Simulation summary

β-phase ZrF4(100), reaction Zr(OCH3)3* + F* + CH3OH(g) → Zr(OCH3)4* + HF(g) at a top Zr atom (originally bonded to 6 F), lateral cell area of 1.54 nm² by HSE06-D3(BJ)//r²SCAN+rVV10 (remark: not checked against measurements; a state may be metastable) → reaction energy of the ligand uptake step 0.47 eV